Simulation summary

bare W(110), reaction WF6 → WF5* + F* at a full inhibitor layer of aniline (bound by aniline → C6H6N* + ½ H2; 2.7 per nm²), less one molecule per cell,, 1.48 nm² cell; r²SCAN+rVV10; reacting W-F distance at the transition state (shorter of two) 2.47 Å; reacting W-F distance at the transition state (longer of two) 4.15 Å; reacting W-W distance at the transition state 2.82 Å